Calculated properties

crystal & space group & system & functional & remark & result \\
\hline
Si2CN4 & #41 & scandium incorporated on the silicon sublattice & r2SCAN with HSE06 band edges + a polaron self-interaction correction & such peaks were too low in GaN; this method missed its lab check on levels & Eem (radiative e⁻ capture, initial charge 0) 3.74 eV \\
galena (PbS) & - & tungsten incorporated on the lead sublattice & r2SCAN+rVV10 with HSE06 band edges & a charge may not be stable; such peaks were too low in GaN; this method missed its lab check on levels & Eem (radiative e⁻ capture, initial charge +4) 0.27 eV \\
rutile GeO2 & P42/mnm & Pt on Ge's site & r2SCAN with HSE06 band edges & such peaks were too low in GaN & Eem (radiative e⁻ capture, initial charge +1) 2.19 eV \\
tetragonal PbTiO3 & - & rhenium incorporated on the titanium sublattice & r2SCAN with HSE06 band edges & such peaks were too low in GaN & PL peak position for radiative hole capture by the +1 charge state 0.77 eV \\
ferroelectric LiTaO3 & - & interstitial copper & r2SCAN with HSE06 band edges & a lower state may be missing; the guest may have taken a host atom's site; such peaks were too low in GaN & PL peak position for radiative hole capture by the +1 charge state 1.72 eV \\
ordered Mg0.25Zn0.75Se & #215 & tantalum incorporated on the zinc sublattice, an ordered alloy & r2SCAN with HSE06 band edges & such peaks were too low in GaN & Eem (radiative e⁻ capture, initial charge +2) 1.21 eV \\
ordered In0.125Al0.875N & #8 & strontium incorporated on the indium sublattice, an ordered alloy & r2SCAN with HSE06 band edges + a polaron self-interaction correction & such peaks were too low in GaN; this method missed its lab check on levels & Eem (radiative e⁻ capture, initial charge 0) 2.00 eV \\
ordered Ga0.5Al0.5Sb & #115 & bromine incorporated on the antimony sublattice, an ordered alloy & r2SCAN+rVV10 with HSE06 band edges & a charge may not be stable; such peaks were too low in GaN & PL peak position for radiative hole capture by the +1 charge state 0.45 eV \\
ordered Ga0.125Al0.875N & #8 & vanadium incorporated on the gallium sublattice, an ordered alloy & r2SCAN with HSE06 band edges & such peaks were too low in GaN; this method missed its lab check on levels & Eem (radiative e⁻ capture, initial charge +1) 1.95 eV \\
orthorhombic PbZrO3 & - & ruthenium incorporated on the zirconium sublattice & r2SCAN with HSE06 band edges & such peaks were too low in GaN & Eem (radiative e⁻ capture, initial charge +1) 1.38 eV \\
zinc-blende BP & - & bismuth incorporated on the boron sublattice & r2SCAN with HSE06 band edges & an unsure finite-size correction; such peaks were too low in GaN & Eem (radiative e⁻ capture, initial charge +2) 1.12 eV \\
HfSiO4 & #141 & copper incorporated on the silicon sublattice & r2SCAN with HSE06 band edges & such peaks were too low in GaN; this method missed its lab check on levels & Eem (radiative e⁻ capture, initial charge -1) 3.12 eV \\